Computed values

| Formula | Symmetry | Theory | Result |
|---|---|---|---|
| Sb3O4Cl | P2/c | r2SCAN shifted to the HSE06 gap | direct absorption onset at α = 1 μm⁻¹ 4.18 eV; calculated onset energy in excess of the band gap Eg 0.26 eV; direct absorption onset at α = 10 μm⁻¹ 4.36 eV; α at 589 nm (direct transitions only) 0.00 per μm; photovoltaic efficiency limit of a 0.5 μm film from direct optical transitions 0.0 % |
| KCa(CO3)F | No. 187 | r²SCAN | bulk modulus B 60 GPa |
| TaV3Te8 | P-6m2 | r2SCAN+rVV10 | Ta 5d partial density of states at the Fermi level per eV per Ta atom 0.93; V 3d partial density of states at the Fermi level per eV per V atom 0.45; Te 5s partial density of states at the Fermi level per eV per Te atom 0.005; Te 5p partial density of states at the Fermi level per eV per Te atom 0.14 |
| Mg4Pt2In3 | No. 12 | r²SCAN | interband part of Im ε(ω) at a photon energy of 0.5 eV 76; interband part of Im ε(ω) at a photon energy of 0.75 eV 62; interband part of Im ε(ω) at a photon energy of 1 eV 41; interband part of Im ε(ω) at a photon energy of 1.25 eV 34; interband part of Im ε(ω) at a photon energy of 1.5 eV 30; interband part of Im ε(ω) at a photon energy of 2 eV 19 |
| Y3Mg2Zn2 | No. 12 | r²SCAN | elastic stiffness C44 22.4 GPa; elastic stiffness C55 18.6 GPa; elastic stiffness C66 36.0 GPa; elastic stiffness C15 -12.5 GPa; elastic stiffness C25 9.3 GPa; elastic stiffness C35 4.6 GPa |
| Ti8O13 | No. 148 | r2SCAN+U | magnetization M 0.00 Bohr magnetons per atom |
| RbKYb2P2 | P4mm | r2SCAN+rVV10 | density of states effective mass for electrons 0.72 m0; Nc at 300 K 1.5e+19 cm^-3; energy separation to the next conduction band 0.19 eV; energy spacing of the two uppermost valence bands 0.00 eV |
| KAsIF3 | P-1 | r²SCAN | As–F nearest-neighbor distance 1.77 Å; K–F nearest-neighbor distance 2.73 Å; As–I nearest-neighbor distance 3.23 Å |